Computed values

Ga3BN2Sb2 (Pm) by sX-LDA => calculated VBM–CBM gap 0.00 eV
monoclinic ZnCdSn4O6 (Pm) by r²SCAN => volume per atom 18.1 Å^3/atom